Simulation summary

1. bixbyite In2O3 (space group Ia-3, cubic), Ga-on-In substitution neighboring a Zn-on-In substitution, charge 0, spin 1/2, on the In site with 6 O at a mean 2.18 Å and the In site with 6 O at a mean 2.19 Å, about C1 symmetry, nucleus: In with 6 O at 2.13 to 2.21 Å, 2.21 Å from the atom with the most spin: r2SCAN on HSE06 geometries (remark: a lower, rearranged state exists; the isotropic part lacks core polarization) isotropic ¹¹⁵In hyperfine coupling a -107 MHz, axial ¹¹⁵In hyperfine coupling b (A∥ = a + 2b) -3.08 MHz
2. InP, Mn-on-In substitution, charge -1, spin 5/2, about Td symmetry, nucleus: In with 4 P at 2.55 to 2.56 Å, 8.35 Å from the atom with the most spin, mean of 12 alike: PBEsol on HSE06 geometries (remark: the isotropic part lacks core polarization) isotropic ¹¹⁵In hyperfine coupling a 3.33 MHz, axial ¹¹⁵In hyperfine coupling b (A∥ = a + 2b) 0.14 MHz